Relaxed structures from a DFT study of these cases:
- Al on Ga's site with added H near the interface of amorphous SiO2 on β-Ga2O3(-201)
- Al on Ga's site near the interface of amorphous SiO2 on β-Ga2O3(-201)

They can include metastable forms and reference structures, such as a clean host or a free molecule. Learned potentials proposed many of the starting structures, and made any amorphous part.

A periodic cell (AlGa59HO156Si33, charge +1), relaxed in r2SCAN:
250
Lattice="10.5862 0 0 0.3246 10.5813 0 0 0 27.0751" pbc="T T T"
Ga 4.108 6.84 0.302
Ga 8.008 0.594 0.378
Ga 10.278 2.888 0.639
Ga 1.771 4.765 0.686
O 9.796 1.105 0.847
O 3.524 5.169 0.849
O 5.834 7.173 0.904
O 8.065 9.395 0.904
O 1.438 3.032 1.13
O 8.977 6.527 1.055
O 2.079 0.33 1.229
Ga 6.39 8.838 1.314
O 10.771 8.881 1.272
O 6.962 1.638 1.429
O 3.049 8 1.393
O 4.131 2.384 1.488
O 6.312 4.476 1.469
O 5.152 10.113 1.528
O 9.093 3.849 1.596
O 0.853 5.968 1.708
Ga 4.571 4.095 2.219
Ga 0.168 0.079 2.282
Ga 5.332 1.213 2.343
Ga 7.458 3.237 2.314
Ga 6.601 6.107 2.331
Ga 9.049 8.459 2.278
Ga 2.488 2.098 2.413
Ga 1.492 7.545 2.431
Ga 3.539 9.608 2.414
Ga 9.711 5.456 2.537
O 7.215 7.995 2.981
O 0.806 1.521 3.33
O 1.722 9.311 3.336
O 9.542 10.051 3.276
O 2.997 3.678 3.418
O 5.096 5.679 3.396
O 10.056 7.282 3.424
O 3.505 0.742 3.464
O 5.802 2.873 3.466
O 7.973 5.312 3.459
O 6.374 0.103 3.656
O 8.54 2.282 3.684
O 4.545 8.544 3.69
O 0.139 4.388 3.766
O 2.326 6.545 3.813
Ga 8.047 0.601 4.173
Ga 10.243 2.682 4.206
Ga 1.858 4.821 4.24
Ga 4.059 6.873 4.264
Ga 6.209 9.04 4.256
Ga 1.567 9.407 5.223
Ga 3.441 0.925 5.301
Ga 5.624 3.07 5.268
Ga 7.801 5.213 5.295
Ga 9.96 7.308 5.284
O 5.114 1.406 5.898
O 7.302 3.552 5.899
O 9.48 5.649 5.926
O 1.041 7.768 5.886
O 3.233 9.837 5.866
O 0.08 0.022 6.023
O 6.608 6.405 6.03
O 8.751 8.501 6.003
O 7.909 0.707 6.063
O 2.289 2.13 6.09
O 10.115 2.803 6.092
O 4.473 4.244 6.092
O 1.705 4.912 6.119
O 3.875 7.022 6.117
O 6.037 9.156 6.088
Ga 9.414 10.027 7.026
Ga 6.123 0.354 7.125
Ga 0.729 1.542 7.07
Ga 8.326 2.451 7.085
Ga 2.931 3.656 7.106
Ga 10.533 4.537 7.116
Ga 5.085 5.782 7.092
Ga 2.108 6.659 7.092
Ga 7.22 7.919 7.089
Ga 4.257 8.793 7.117
O 9.523 1.197 8.091
O 3.322 5.402 8.123
O 5.475 7.542 8.106
O 2.709 8.193 8.12
O 7.634 9.665 8.091
O 4.883 10.345 8.127
O 6.806 1.866 8.195
O 1.139 3.297 8.153
O 8.978 3.937 8.208
O 0.564 6.07 8.167
O 1.714 0.488 8.349
O 8.255 6.823 8.306
O 10.415 8.956 8.285
O 3.941 2.62 8.41
O 6.118 4.731 8.359
Ga 9.945 7.275 8.821
Ga 7.801 5.155 8.915
Ga 1.534 9.38 8.855
Ga 3.406 0.936 8.968
Ga 5.631 3.06 8.978
Ga 9.375 1.282 9.918
Ga 7.433 9.8 9.943
Ga 1.01 3.376 10.003
Ga 3.237 5.494 9.96
Ga 5.316 7.67 9.956
O 4.893 5.977 10.539
O 7.042 8.062 10.45
O 9.148 10.218 10.46
O 0.417 1.759 10.607
O 2.65 3.895 10.645
O 2.127 6.792 10.682
O 9.793 7.241 10.713
O 4.226 8.928 10.669
O 1.315 9.39 10.704
O 5.983 0.361 10.805
O 3.157 1.151 10.79
O 5.664 3.272 10.847
O 7.754 5.277 10.83
O 10.401 4.547 10.886
O 8.315 2.258 11.228
Ga 0.626 6.16 11.491
Al 7.999 7.055 11.594
Ga 10.222 9.143 11.647
Ga 2.735 8.39 11.708
Ga 8.799 4.023 11.828
Ga 1.497 0.695 11.904
Ga 6.42 1.834 11.948
Ga 5.777 4.939 11.902
Ga 4.67 10.468 11.93
Ga 3.56 2.817 12.029
O 8.627 8.56 12.489
O 10.388 0.154 12.66
O 6.496 6.529 12.677
O 2.951 10.004 12.685
O 4.771 1.599 12.785
O 0.658 7.83 12.828
O 1.937 2.313 12.932
O 4.181 4.455 12.869
Ga 9.137 1.393 12.959
O 1.357 5.204 12.985
O 3.654 7.281 12.971
O 8.926 5.95 13.09
O 6.957 3.744 13.185
O 5.697 9.387 13.154
O 7.478 0.752 13.316
O 9.68 3.121 13.29
H 9.873 5.923 13.312
Ga 7.471 9.529 13.515
Ga 3.056 5.716 13.624
Ga 0.846 3.54 13.712
Ga 5.362 7.666 13.701
Si 0.535 7.902 14.464
Si 8.282 6.67 14.593
O 7.34 7.973 14.646
Si 6.934 3.887 14.847
O 0.83 9.398 14.932
O 1.638 6.868 15.05
O 9.747 7.226 15.066
O 7.684 5.311 15.243
O 0.682 4.229 15.399
O 4.8 7.242 15.376
O 7.632 2.57 15.5
O 5.441 3.956 15.501
O 9.207 0.406 15.578
O 3.099 5.159 15.644
Si 1.465 5.505 15.955
Si 0.433 10.457 16.089
O 1.08 1.166 16.278
Si 8.055 1.273 16.377
O 3.158 2.795 16.401
Si 4.122 4.082 16.411
Si 4.809 8.032 16.751
O 3.861 9.374 16.82
O 6.807 0.353 16.862
O 6.33 8.479 17.158
Si 2.052 2.014 17.294
O 0.896 5.942 17.367
O 0.455 9.559 17.418
O 8.863 1.717 17.691
O 4.417 4.559 17.931
O 4.185 7.123 17.958
Si 6.704 9.805 17.996
O 2.958 1.058 18.198
O 8.044 4.134 18.158
O 1.235 2.969 18.319
Si 3.761 10.117 18.275
O 9.077 6.43 18.659
Si 4.81 5.902 18.801
O 6.413 6.113 18.773
Si 10.696 6.28 18.752
O 5.313 10.153 18.809
Si 8.394 2.72 18.854
Si 0.946 9.216 18.928
O 7.954 9.551 19.004
Si 7.842 5.459 19.076
O 2.538 9.436 19.12
O 0.687 7.67 19.281
O 7.022 2.184 19.538
Si 0.559 3.454 19.729
O 0.467 5.068 19.735
O 9.657 2.827 19.849
O 10.513 10.118 19.819
O 4.251 5.906 20.315
Si 8.967 9.809 20.26
O 7.853 4.98 20.616
Si 6.902 1.556 21.044
O 8.076 0.465 21.105
O 1.349 3.07 21.057
O 5.459 0.871 21.273
O 9.07 8.564 21.292
O 3.283 10.283 21.71
Si 4.351 5.599 21.927
Si 7.261 4.362 22.003
O 3.509 2.307 22.131
O 7.288 2.744 22.062
O 5.697 4.732 22.141
Si 4.1 0.822 22.151
Si 2.304 3.343 22.331
O 2.991 4.805 22.331
O 0.857 8.795 22.519
Si 9.796 8.665 22.751
Si 2.136 9.78 22.81
O 4.487 6.884 22.908
O 8.237 4.93 23.146
O 1.164 0.589 23.291
O 9.259 10.015 23.489
O 9.291 7.354 23.561
O 4.503 0.536 23.689
O 1.456 3.095 23.717
O 3.036 9.194 24.015
Si 8.246 6.225 24.118
O 6.707 6.639 24.252
Si 0.911 1.72 24.393
Si 5.199 7.191 24.368
O 5.511 8.775 24.617
Si 4.38 9.898 24.634
O 9.919 1.603 24.753
Si 8.989 0.243 24.888
O 8.711 5.794 25.59
O 4.263 6.693 25.575
O 7.672 0.719 25.665
O 1.666 1.419 25.814
O 9.923 9.691 25.902
O 4.077 10.458 26.125
O 0.231 7.219 26.308
O 1.801 9.366 26.34
Si 2.255 0.162 26.668
O 10.711 4.627 26.712
Si 0.366 8.772 26.691
Si 9.779 6.031 26.753

A periodic cell (AlGa59HO156Si33, charge +1), relaxed in r2SCAN:
250
Lattice="10.5862 0 0 0.3246 10.5813 0 0 0 27.0751" pbc="T T T"
Ga 4.101 6.835 0.298
Ga 7.998 0.592 0.372
Ga 10.266 2.888 0.637
Ga 1.763 4.76 0.687
O 9.786 1.105 0.846
O 3.516 5.165 0.849
O 5.824 7.17 0.907
O 8.053 9.393 0.898
O 1.425 3.029 1.134
O 8.976 6.534 1.055
O 2.072 0.33 1.229
Ga 6.379 8.836 1.313
O 10.767 8.882 1.269
O 6.949 1.633 1.423
O 3.038 7.996 1.388
O 4.118 2.378 1.484
O 6.299 4.473 1.467
O 5.14 10.108 1.53
O 9.078 3.85 1.59
O 0.843 5.964 1.707
Ga 4.559 4.088 2.216
Ga 0.154 0.076 2.279
Ga 5.32 1.209 2.34
Ga 7.445 3.232 2.309
Ga 6.586 6.104 2.333
Ga 9.039 8.451 2.268
Ga 2.476 2.091 2.411
Ga 1.482 7.543 2.427
Ga 3.526 9.606 2.414
Ga 9.697 5.454 2.536
O 7.203 7.993 2.98
O 0.791 1.516 3.33
O 1.709 9.309 3.333
O 9.529 10.045 3.27
O 2.985 3.673 3.415
O 5.083 5.673 3.399
O 10.042 7.278 3.42
O 3.489 0.739 3.466
O 5.786 2.868 3.462
O 7.959 5.31 3.457
O 6.36 0.1 3.654
O 8.524 2.276 3.68
O 4.531 8.54 3.689
O 10.709 4.383 3.761
O 2.313 6.541 3.809
Ga 8.035 0.593 4.169
Ga 10.227 2.677 4.201
Ga 1.844 4.816 4.23
Ga 4.045 6.87 4.261
Ga 6.196 9.037 4.254
Ga 1.54 9.412 5.219
Ga 3.411 0.927 5.303
Ga 5.595 3.065 5.263
Ga 7.776 5.208 5.292
Ga 9.938 7.305 5.279
O 5.087 1.401 5.896
O 7.274 3.548 5.894
O 9.453 5.647 5.925
O 1.02 7.769 5.877
O 3.206 9.835 5.863
O 0.051 0.025 6.018
O 6.585 6.401 6.031
O 8.728 8.493 6.001
O 7.884 0.692 6.059
O 2.252 2.132 6.086
O 10.083 2.805 6.086
O 4.446 4.24 6.092
O 1.681 4.907 6.105
O 3.855 7.023 6.114
O 6.016 9.152 6.087
Ga 9.39 10.025 7.026
Ga 6.098 0.335 7.119
Ga 0.693 1.549 7.076
Ga 8.302 2.445 7.073
Ga 2.891 3.66 7.103
Ga 10.505 4.531 7.109
Ga 5.057 5.779 7.09
Ga 2.087 6.656 7.075
Ga 7.202 7.909 7.089
Ga 4.232 8.791 7.113
O 9.492 1.203 8.09
O 3.284 5.405 8.118
O 0.55 6.059 8.145
O 5.457 7.54 8.104
O 2.686 8.185 8.122
O 7.605 9.639 8.1
O 4.852 10.34 8.125
O 6.785 1.849 8.175
O 1.093 3.305 8.162
O 8.944 3.934 8.211
O 1.685 0.488 8.332
O 8.233 6.82 8.325
O 10.394 8.95 8.267
O 3.904 2.614 8.383
O 6.086 4.73 8.353
Ga 9.944 7.262 8.798
Ga 1.506 9.384 8.836
Ga 5.599 3.044 8.916
Ga 7.769 5.147 8.927
Ga 3.369 0.939 8.951
Ga 9.32 1.339 9.921
Ga 5.281 7.663 9.944
Ga 0.922 3.421 10.027
Ga 3.116 5.514 9.954
Ga 7.425 9.754 9.957
O 9.128 10.249 10.431
O 4.798 5.982 10.514
O 6.993 8.023 10.526
O 0.379 1.774 10.6
O 2.6 3.881 10.621
O 2.017 6.771 10.73
O 9.796 7.27 10.67
O 4.188 8.9 10.681
O 1.296 9.422 10.682
O 5.961 0.318 10.792
O 3.126 1.141 10.775
O 5.646 3.206 10.782
O 7.628 5.301 10.836
O 10.32 4.575 10.943
O 8.292 2.296 11.272
Al 8.146 7.057 11.529
Ga 10.218 9.196 11.62
Ga 5.695 4.851 11.726
Ga 0.518 6.166 11.664
Ga 2.661 8.376 11.696
Ga 1.468 0.698 11.897
Ga 6.419 1.788 11.922
Ga 4.64 10.46 11.901
Ga 3.505 2.779 12.007
Ga 8.736 4.14 12
O 8.636 8.605 12.426
O 10.37 0.167 12.662
O 4.76 1.586 12.749
O 2.931 9.995 12.67
O 4.182 4.392 12.816
O 6.184 6.406 12.8
O 0.685 7.859 12.814
Ga 9.114 1.414 12.942
O 1.908 2.292 12.938
O 8.863 6.034 12.931
O 1.402 5.147 13.003
O 3.566 7.288 12.996
O 6.978 3.752 13.174
O 5.688 9.405 13.158
O 7.47 0.723 13.317
O 9.665 3.116 13.36
Ga 7.48 9.488 13.515
Ga 3.082 5.652 13.586
H 6.538 5.936 13.566
Ga 0.83 3.532 13.748
Ga 5.171 7.794 13.767
Si 8.455 6.64 14.456
Si 0.603 7.904 14.454
O 7.389 7.873 14.535
Si 7.003 3.866 14.842
O 0.91 9.4 14.931
O 1.69 6.861 15.041
O 7.769 5.304 15.138
O 9.821 7.252 15.061
O 0.738 4.209 15.447
O 4.793 7.276 15.433
O 7.685 2.552 15.498
O 5.512 3.979 15.498
O 9.268 0.393 15.597
O 3.155 5.149 15.62
Si 1.518 5.507 15.953
Si 0.503 10.454 16.089
O 1.148 1.167 16.286
Si 8.118 1.264 16.386
O 3.234 2.793 16.415
Si 4.183 4.092 16.404
Si 4.837 8.067 16.807
O 6.859 0.365 16.875
O 3.895 9.409 16.857
O 6.37 8.504 17.158
Si 2.108 2.029 17.3
O 0.969 5.962 17.371
O 0.526 9.562 17.423
O 8.916 1.73 17.698
O 4.473 4.589 17.919
O 4.228 7.158 18.012
Si 6.751 9.823 18.008
O 3.004 1.09 18.236
O 8.079 4.145 18.157
O 1.28 2.988 18.313
Si 3.804 10.149 18.315
O 9.136 6.43 18.665
Si 4.862 5.915 18.815
O 6.464 6.136 18.778
Si 10.758 6.29 18.753
O 5.364 10.172 18.83
Si 8.439 2.734 18.856
Si 0.997 9.227 18.94
O 8.001 9.554 19.009
Si 7.891 5.472 19.077
O 2.585 9.462 19.155
O 0.739 7.681 19.292
O 7.069 2.192 19.541
Si 0.611 3.467 19.727
O 0.53 5.08 19.741
O 9.703 2.851 19.849
O 10.554 10.128 19.823
O 4.301 5.893 20.326
Si 9.01 9.817 20.265
O 7.886 4.989 20.618
Si 6.943 1.566 21.047
O 8.112 0.47 21.109
O 1.402 3.069 21.052
O 5.495 0.892 21.283
O 9.11 8.569 21.294
O 3.321 10.297 21.724
Si 4.387 5.598 21.94
Si 7.299 4.37 22.006
O 7.333 2.752 22.065
Si 4.141 0.831 22.17
O 3.545 2.313 22.172
O 5.734 4.734 22.16
Si 2.335 3.348 22.341
O 3.024 4.809 22.341
O 0.89 8.804 22.526
Si 9.829 8.672 22.755
Si 2.168 9.791 22.817
O 4.513 6.891 22.913
O 8.275 4.942 23.147
O 1.19 0.598 23.297
O 9.286 10.023 23.486
O 9.321 7.365 23.568
O 4.555 0.526 23.702
O 1.467 3.106 23.716
O 3.065 9.201 24.022
Si 8.27 6.237 24.118
O 6.731 6.649 24.244
Si 0.926 1.731 24.394
Si 5.22 7.189 24.377
Si 4.405 9.901 24.65
O 5.528 8.769 24.658
O 9.934 1.608 24.755
Si 9.002 0.248 24.887
O 8.719 5.806 25.594
O 4.28 6.673 25.574
O 7.68 0.726 25.656
O 1.677 1.434 25.817
O 9.922 9.691 25.903
O 4.084 10.471 26.133
O 0.243 7.221 26.312
O 1.802 9.377 26.333
Si 2.259 0.171 26.669
O 10.708 4.627 26.712
Si 0.372 8.776 26.688
Si 9.786 6.037 26.757

A periodic cell (AlGa59HO156Si33, charge +3), relaxed in HSE06:
250
Lattice="10.5862 0 0 0.3246 10.5813 0 0 0 27.0751" pbc="T T T"
Ga 8.011 0.599 0.328
Ga 4.113 6.811 0.275
Ga 10.275 2.904 0.613
Ga 1.767 4.767 0.664
O 9.779 1.131 0.833
O 3.512 5.169 0.87
O 5.823 7.168 0.896
O 8.066 9.408 0.883
O 1.424 3.047 1.134
O 8.995 6.556 1.058
O 2.069 0.337 1.2
Ga 6.393 8.835 1.217
O 10.781 8.888 1.258
O 6.969 1.644 1.39
O 3.048 7.991 1.36
O 4.127 2.393 1.466
O 6.311 4.497 1.467
O 5.162 10.102 1.509
O 9.102 3.861 1.597
O 0.859 5.958 1.716
Ga 0.153 0.09 2.244
Ga 4.57 4.098 2.194
Ga 9.045 8.458 2.242
Ga 5.335 1.223 2.273
Ga 7.456 3.242 2.262
Ga 6.59 6.124 2.33
Ga 3.52 9.616 2.346
Ga 2.485 2.101 2.381
Ga 1.495 7.553 2.39
Ga 9.711 5.465 2.519
O 7.198 8.02 2.949
O 9.531 10.058 3.246
O 0.794 1.521 3.307
O 1.713 9.313 3.312
O 3.484 0.741 3.424
O 5.8 2.891 3.432
O 2.998 3.673 3.41
O 5.097 5.692 3.404
O 10.051 7.294 3.409
O 7.978 5.351 3.456
O 6.351 0.161 3.634
O 8.524 2.309 3.674
O 4.492 8.57 3.669
O 10.703 4.414 3.794
O 2.308 6.564 3.81
Ga 8.041 0.619 4.11
Ga 6.161 9.091 4.138
Ga 10.238 2.688 4.155
Ga 1.856 4.83 4.187
Ga 4.042 6.892 4.224
Ga 3.419 0.937 5.243
Ga 5.618 3.081 5.219
Ga 9.988 7.29 5.247
Ga 1.575 9.404 5.179
Ga 7.821 5.185 5.268
O 5.082 1.429 5.868
O 7.289 3.546 5.902
O 1.047 7.78 5.892
O 3.22 9.86 5.865
O 0.093 0.008 6.018
O 7.911 0.695 6.024
O 9.46 5.676 5.973
O 6.637 6.374 6.05
O 8.785 8.474 6.003
O 6.021 9.184 5.999
O 2.279 2.124 6.072
O 10.113 2.791 6.061
O 4.483 4.244 6.095
O 1.722 4.917 6.089
O 3.89 7.04 6.1
Ga 7.185 7.961 6.9
Ga 6.111 0.367 7.03
Ga 0.721 1.541 7.041
Ga 8.34 2.416 7.04
Ga 10.561 4.513 7.049
Ga 9.439 10.03 6.977
Ga 2.922 3.656 7.057
Ga 5.081 5.784 7.064
Ga 2.136 6.663 7.053
Ga 4.243 8.808 7.081
O 7.635 9.641 7.998
O 9.509 1.191 8.096
O 1.14 3.3 8.124
O 3.336 5.434 8.124
O 0.598 6.04 8.133
O 5.507 7.575 8.07
O 2.721 8.2 8.136
O 4.914 10.339 8.126
O 6.785 1.827 8.167
O 9.001 3.926 8.152
O 1.704 0.493 8.33
O 6.107 4.738 8.35
O 10.407 8.949 8.283
O 3.914 2.618 8.362
O 8.237 6.841 8.406
Ga 10.064 7.251 8.807
Ga 1.524 9.398 8.831
Ga 3.392 0.939 8.896
Ga 5.605 3.049 8.876
Ga 7.804 5.026 8.901
H 7.746 7.35 9.164
Ga 7.533 9.805 9.793
Ga 9.361 1.367 9.947
Ga 5.319 7.707 9.902
Ga 1.027 3.403 9.97
Ga 3.208 5.54 9.959
O 7.155 7.994 10.277
O 9.181 10.249 10.444
O 4.885 6.044 10.549
O 0.444 1.78 10.583
O 2.68 3.902 10.597
O 3.205 1.12 10.74
O 9.819 7.262 10.669
O 1.323 9.398 10.693
O 5.598 3.243 10.754
O 7.693 5.274 10.769
O 2.095 6.777 10.787
O 4.297 8.917 10.759
O 10.445 4.569 10.881
O 8.219 2.466 10.968
O 6.218 0.102 11.073
Al 8.165 7.007 11.52
Ga 10.231 9.183 11.648
Ga 5.814 4.894 11.748
Ga 0.564 6.163 11.673
Ga 2.719 8.392 11.682
Ga 8.892 4.01 11.826
Ga 1.471 0.731 11.883
Ga 6.545 1.995 11.932
Ga 3.601 2.83 11.941
Ga 4.597 10.53 11.941
O 6.556 6.688 12.518
O 8.55 8.572 12.462
O 10.397 0.157 12.673
O 4.848 1.623 12.678
Ga 7.309 9.849 12.692
O 2.923 10.01 12.674
O 4.268 4.466 12.786
O 8.998 5.835 12.832
O 0.556 7.844 12.838
O 1.998 2.313 12.888
O 1.462 5.153 13.001
O 6.917 3.746 13.133
O 3.597 7.313 13.071
O 7.557 0.904 13.217
O 9.731 3.018 13.283
O 5.653 9.505 13.311
Ga 9.288 1.259 13.562
Ga 3.13 5.642 13.596
Ga 0.883 3.524 13.692
O 6.868 6.935 13.902
Ga 5.014 8 13.979
Si 8.41 6.261 14.296
Si 0.328 7.893 14.463
Si 6.907 3.807 14.808
O 9.414 7.354 14.921
O 0.698 9.371 14.966
O 1.354 6.838 15.084
O 7.96 5.012 15.188
O 7.481 2.441 15.447
O 0.699 4.139 15.398
O 9.311 0.615 15.484
O 5.447 4.084 15.461
O 3.064 5.229 15.578
O 4.73 7.296 15.561
Si 1.395 5.464 15.945
Si 0.498 10.492 16.11
O 1.208 1.141 16.275
Si 8.054 1.291 16.414
O 3.191 2.883 16.377
Si 4.125 4.188 16.388
O 6.917 0.288 16.92
Si 4.806 8.091 16.936
O 3.872 9.426 16.893
O 6.369 8.49 17.158
Si 2.137 2.06 17.297
O 0.87 5.843 17.383
O 0.381 9.665 17.455
O 8.918 1.796 17.646
O 4.421 4.679 17.887
Si 6.755 9.777 18.062
O 3.112 1.162 18.186
O 8.06 4.145 18.214
O 4.219 7.224 18.16
O 1.282 2.973 18.313
Si 3.792 10.199 18.336
O 6.448 6.123 18.816
Si 10.739 6.269 18.785
O 9.121 6.416 18.752
O 5.353 10.133 18.843
Si 8.458 2.735 18.882
Si 4.848 5.926 18.884
Si 0.929 9.266 18.948
Si 7.87 5.46 19.148
O 7.973 9.48 19.067
O 2.502 9.592 19.121
O 0.759 7.689 19.19
O 7.12 2.118 19.543
Si 0.641 3.464 19.744
O 9.737 2.836 19.846
O 0.556 5.079 19.777
O 10.489 10.102 19.873
Si 8.96 9.754 20.337
O 4.295 5.829 20.38
O 7.847 4.961 20.674
O 1.46 3.046 21.036
Si 6.915 1.533 21.059
O 8.02 0.38 21.179
O 5.427 0.939 21.22
O 9.115 8.489 21.323
O 3.302 10.291 21.723
Si 4.379 5.561 22.001
O 7.318 2.712 22.069
Si 7.274 4.326 22.062
Si 4.13 0.809 22.179
O 5.714 4.687 22.229
O 3.517 2.276 22.301
Si 2.32 3.33 22.378
O 3.01 4.787 22.394
O 0.904 8.767 22.532
Si 9.852 8.598 22.776
Si 2.168 9.768 22.825
O 4.522 6.873 22.936
O 8.259 4.881 23.198
O 1.183 0.564 23.317
O 9.285 9.94 23.496
O 9.367 7.284 23.579
O 4.649 0.418 23.652
O 1.385 3.099 23.702
O 3.082 9.183 24.015
Si 8.277 6.199 24.131
O 6.755 6.669 24.223
Si 0.869 1.717 24.375
Si 5.23 7.151 24.401
O 9.877 1.582 24.701
Si 4.415 9.879 24.651
O 5.495 8.716 24.787
Si 8.975 0.214 24.86
O 7.651 0.686 25.625
O 8.697 5.797 25.624
O 4.3 6.568 25.571
O 1.595 1.45 25.82
O 9.921 9.711 25.92
O 4.056 10.542 26.087
O 0.241 7.228 26.308
O 1.805 9.38 26.315
Si 2.232 0.194 26.631
O 10.712 4.64 26.711
Si 0.376 8.783 26.674
Si 9.787 6.047 26.753
